Crystal & System & Method & Hole mass (harmonic mean over directions) [m_e] & Energy relative to the unstrained cell [meV/atom] & Uniaxial stress, positive in tension [GPa] \\
\hline
CdI2-type hafnium disulfide & +2% uniaxial strain along [0001], other dimensions held & vdW-DF-C09 & 0.694 & 1.171 & 0.813 \\